Computed values

HSE06 (partly with r²SCAN force constants) + T-matrix and Boltzmann transport gives the Sc_Si defect in 4H-SiC (4H polytype, quasi-cubic (k) Si site, charge -1, no free-carrier scattering, 1e20 defects/cm³, averaged over directions) (remark: the same calculation in r2SCAN missed its lab check on dopants that give free carriers; the defect's scattering is probably a little low; from a small supercell, whose images affect the defect strongly) a lattice thermal conductivity at 300 K with defect scattering from force-constant changes only of 254 W m⁻¹ K⁻¹.
HSE06 (partly with r²SCAN force constants) + T-matrix and Boltzmann transport predicts that vanadium on the In site in ZnInGaO4 (space group R3m, rhombohedral) (ordered model, charge +2, no free-carrier scattering, 1e20 defects/cm³) (remark: the same calculation in r2SCAN missed its lab check on dopants that give free carriers; the defect's scattering is probably a little low; the change in the bonds probably reaches beyond the atoms calculated; the real, disordered material conducts heat much less well) has a phonon thermal conductivity normal to the c-axis at 300 K of 19.8 W m⁻¹ K⁻¹ and a κ_L ∥ c at 300 K of 15.5 W m⁻¹ K⁻¹.
r²SCAN + T-matrix and Boltzmann transport gives the Nb_Ge defect in zinc-blende GeSi (ordered model, charge +1, Nb relaxed off the site, no free-carrier scattering, 1e20 defects/cm³) (remark: this method missed its lab check on dopants that give free carriers; the real, disordered material conducts heat much less well) a lattice thermal conductivity at 300 K with defect scattering from the mass difference only of 112 W m⁻¹ K⁻¹ and a lattice thermal conductivity at 300 K with defect scattering from force-constant changes only of 46.5 W m⁻¹ K⁻¹.
PBEsol (partly with r²SCAN force constants) + T-matrix and Boltzmann transport predicts that the Li_Zn defect in ZnO (charge -1, no free-carrier scattering, 1e20 defects/cm³, averaged over directions) (remark: the same calculation in r2SCAN missed its lab check on dopants that give free carriers; the defect's scattering is probably a little low) has a phonon thermal conductivity k_ph at 300 K for a Casimir length of 20 nm of 9.03 W m⁻¹ K⁻¹, a phonon thermal conductivity k_ph at 300 K for a Casimir length of 100 nm of 17.1 W m⁻¹ K⁻¹ and a phonon thermal conductivity k_ph at 300 K for a Casimir length of 1000 nm of 28.2 W m⁻¹ K⁻¹.
PBEsol (partly with r²SCAN force constants) + T-matrix and Boltzmann transport gives the Co_Al defect in AlN (charge -1, 3 unpaired electrons, no free-carrier scattering, 1e20 defects/cm³) (remark: the same calculation in r2SCAN missed its lab check on dopants that give free carriers; the defect's scattering is probably a little low; leaves out scattering by the defect's spin or reorientation) a phonon thermal conductivity normal to the c-axis at 300 K of 151 W m⁻¹ K⁻¹ and a κ_L ∥ c at 300 K of 147 W m⁻¹ K⁻¹.
r²SCAN + T-matrix and Boltzmann transport predicts that the P_Hf defect in baddeleyite-type HfO2 (charge +1, P relaxed off the site, no free-carrier scattering, 1e20 defects/cm³, averaged over directions) (remark: this method missed its lab check on dopants that give free carriers; the defect's scattering is probably a little low; the host's anharmonic force constants fit less well than usual) has a phonon thermal conductivity k_ph at 300 K for a Casimir length of 20 nm of 4.16 W m⁻¹ K⁻¹, a phonon thermal conductivity k_ph at 300 K for a Casimir length of 100 nm of 5.77 W m⁻¹ K⁻¹ and a phonon thermal conductivity k_ph at 300 K for a Casimir length of 1000 nm of 7.72 W m⁻¹ K⁻¹.
HSE06 (partly with r²SCAN force constants) + T-matrix and Boltzmann transport gives the Fe_i defect in Ge (charge +1, 3 unpaired electrons, no free-carrier scattering) (remark: the same calculation in r2SCAN missed its lab check on dopants that give free carriers; leaves out scattering by the defect's spin or reorientation; rough, as its electronic state depends on the k-points; rough, as an atom is too loosely held to be harmonic) a κ_ph (T = 300 K, n_def = 1 × 10¹⁷ cm⁻³) of 66.3 W m⁻¹ K⁻¹, a lattice component of the thermal conductivity at 300 K with 1 × 10¹⁸ defects per cm³ of 64.8 W m⁻¹ K⁻¹, a κ_L at 300 K with 1 × 10¹⁹ defects/cm³ of 57.8 W m⁻¹ K⁻¹, a lattice thermal conductivity (LTC) with 1 × 10^20 defects/cm^3 at T = 300 K of 38.1 W m⁻¹ K⁻¹ and a lattice thermal conductivity at 300 K for a defect concentration of 1 × 10²¹ cm⁻³ of 15.7 W m⁻¹ K⁻¹.
HSE06 (partly with r²SCAN force constants) + T-matrix and Boltzmann transport predicts that the P_O defect in corundum (Al2O3) (neutral, 1 unpaired electron, 1e20 defects/cm³, averaged over directions) (remark: the same calculation in r2SCAN missed its lab check; leaves out scattering by the defect's spin or reorientation) has a phonon thermal conductivity k_ph at 300 K for a Casimir length of 20 nm of 10.3 W m⁻¹ K⁻¹, a phonon thermal conductivity k_ph at 300 K for a Casimir length of 100 nm of 16.0 W m⁻¹ K⁻¹ and a phonon thermal conductivity k_ph at 300 K for a Casimir length of 1000 nm of 23.3 W m⁻¹ K⁻¹.